Simulation summary

We ran PBEsol ΔSCF on r2SCAN+rVV10 geometries on a surface Hf atom (bonded to 7 O, and to Cl of the adsorbate; 3.6 Å below the adsorbate-free surface's top heavy atom) beside intact adsorbed WCl6 on amorphous HfO2 with 6.7 OH groups/nm² (coverage 0.84 × 10¹⁴ cm⁻²) (remark: its lab check passed, but had no case like this; one small patch, and a learned potential made the glass; its calibration, in a metal, may not carry over; at best metastable, as a reacted form is lower; a bond of the surface opens; less sure for a transition metal in a compound) and found that its Hf 4f7/2 BE (vs. E_vac of the adsorbate-free surface, one-point calibration to experiment) is 20.56 eV. When an In atom (bonded to 6 O; 2.66 Å from the defect) at interstitial H (charge -1; as a hydroxyl; nearest metals Zn at 2.3 Å, Ga at 2.6 Å, In at 2.7 Å, In at 2.7 Å and In at 2.8 Å) in amorphous 1:2:1 indium-gallium-zinc oxide is calculated with r²SCAN (remark: not checked against measurements; a learned potential made the glass; metals trap two of the electrons, and in HSE06 such forms are almost never as stable as charge +1; includes a lasting rearrangement of the glass; without the cell's charged background, about 0.2 eV higher per unit of positive charge; with the core hole its sign may differ), the initial-state In 1s core-level shift (CLS) from the mean In binding energy in the defect-free film is 0.00 eV and the initial-state ΔBE(In 1s) vs. the same atom without the defect is 0.32 eV.